Computed values

At the DFT (r2SCAN) level, an iodine-for-sulfur substitution (site 3 of 3) in monoclinic Ag4Rb2S3 in C2/m (1 out of 12) shows a substitution energy of 0.55 eV.